| crystal | symmetry | system | functional | remark | lowest phonon resonance frequency (sharp or broad resonance) in the scattering phase shifts [THz] |
|---|---|---|---|---|---|
| zinc-blende InAs | F-43m | Si on In's site, charge +1 | r2SCAN + T-matrix | not checked against measurements; the defect's scattering is probably a little low; a charged defect's resonance can depend on the cell's size; the host's gap nearly or wholly closes in this functional | 2.5 |
| α-aluminum oxide | R-3c | oxygen-site fluorine (F_{O}), q = -1, F displaced from the lattice site on relaxation, similar to a vacancy–interstitial complex | r2SCAN + T-matrix | not checked against measurements; the defect's scattering is probably a little low; a charged defect's resonance can depend on the cell's size | 3.1 |
| zincblende boron phosphide | - | boron-site molybdenum (Mo_{B}), q = -1 | HSE06 (partly with r2SCAN force constants) + T-matrix | not checked against measurements; from a small supercell, whose images affect the defect strongly | 3.9 |
| zincblende Ge0.5Si0.5 | - | Si vacancy, modeled as ordered, charge state q = +2 | r2SCAN + T-matrix | not checked against measurements; the change in the bonds probably reaches beyond the atoms calculated; the real, disordered material conducts heat much less well; a lower structure may have been missed; this charge state may not be the stable one; rough, as an atom is too loosely held to be harmonic; sensitive to a small gap between the defect's levels | 1.4 |
| cubic indium(III) oxide | - | indium-site platinum (Pt_{In}), In site (S6), charge +2, total moment 1 μB | r2SCAN + T-matrix | not checked against measurements; the defect's scattering is probably a little low; a charged defect's resonance can depend on the cell's size; leaves out scattering by the defect's spin or reorientation; sensitive to a small gap between the defect's levels | 3.7 |
| zincblende silicon carbide | - | C vacancy, q = +2 | HSE06 (partly with r2SCAN force constants) + T-matrix | not checked against measurements; the defect's scattering is probably a little low; a charged defect's resonance can depend on the cell's size; from a small supercell, whose images affect the defect strongly; a lower structure may have been missed; this charge state may not be the stable one | 5.7 |
| BN | F-43m | interstitial Zn, neutral | HSE06 (partly with r2SCAN force constants) + T-matrix | not checked against measurements; from a small supercell, whose images affect the defect strongly | 5.7 |
| MgO | Fm-3m | Pb on Mg's site, neutral | r2SCAN + T-matrix | not checked against measurements | 3.0 |
| zincblende aluminum arsenide | - | aluminum-site tantalum (Ta_{Al}), neutral defect with 2 unpaired electrons | PBEsol (partly with r2SCAN force constants) + T-matrix | not checked against measurements; leaves out scattering by the defect's spin or reorientation | 1.7 |
| wurtzite aluminum nitride | - | nitrogen-site boron (B_{N}), q = -2 | PBEsol (partly with r2SCAN force constants) + T-matrix | not checked against measurements; the defect's scattering is probably a little low; a charged defect's resonance can depend on the cell's size; the change in the bonds probably reaches beyond the atoms calculated | 3.3 |
| wurtzite ZnO | P63mc | Si on Zn's site, charge +2 | HSE06 (partly with r2SCAN force constants) + T-matrix | not checked against measurements; the defect's scattering is probably a little low; a charged defect's resonance can depend on the cell's size | 2.8 |
| ZnTe | F-43m | Si on Zn's site, neutral, Si relaxed off the site, like an interstitial beside a vacancy | HSE06 (partly with r2SCAN force constants) + T-matrix | not checked against measurements | 2.5 |
| ZnInGaO4 | R3m | As on O's site, ordered model, (1 Ga + 3 Zn)-coordinated O site, neutral, 1 unpaired electron | r2SCAN + T-matrix | not checked against measurements; leaves out scattering by the defect's spin or reorientation; the real, disordered material conducts heat much less well | 1.7 |
| diamond cubic silicon | - | substitutional tantalum impurity (Ta_{Si}), neutral charge state with 1 unpaired electron | HSE06 (partly with r2SCAN force constants) + T-matrix | not checked against measurements; leaves out scattering by the defect's spin or reorientation; rough, as its electronic state depends on the k-points | 1.9 |
| rutile stannic oxide | P42/mnm | oxygen-site nitrogen (N_{O}), q = -1 | r2SCAN + T-matrix | not checked against measurements; the defect's scattering is probably a little low; a charged defect's resonance can depend on the cell's size | 6.7 |
| bromellite (beryllia) | - | oxygen-site nitrogen (N_{O}), q = -1 | PBEsol (partly with r2SCAN force constants) + T-matrix | not checked against measurements; the defect's scattering is probably a little low; a charged defect's resonance can depend on the cell's size; the change in the bonds probably reaches beyond the atoms calculated | 18 |
| diamond-cubic germanium | - | substitutional selenium impurity (Se_{Ge}), q = +1, 1 unpaired spin | HSE06 (partly with r2SCAN force constants) + T-matrix | not checked against measurements; leaves out scattering by the defect's spin or reorientation; from a small supercell, whose images affect the defect strongly | 4.6 |
| cubic boron arsenide | F-43m | interstitial chromium atom (Cr_{i}), charge state q = 0 | r2SCAN + T-matrix | not checked against measurements | 4.0 |
| monoclinic hafnia | - | hafnium-site yttrium (Y_{Hf}), q = -1 | PBEsol (partly with r2SCAN force constants) + T-matrix | not checked against measurements; the defect's scattering is probably a little low; a charged defect's resonance can depend on the cell's size; the host's anharmonic force constants fit less well than usual | 7.8 |
| β-silicon nitride | - | interstitial lithium atom (Li_{i}), q = +1 | r2SCAN + T-matrix | not checked against measurements; the defect's scattering is probably a little low; a charged defect's resonance can depend on the cell's size; this method makes the pure crystal's conductivity far too high; rough, as an atom is too loosely held to be harmonic | 3.2 |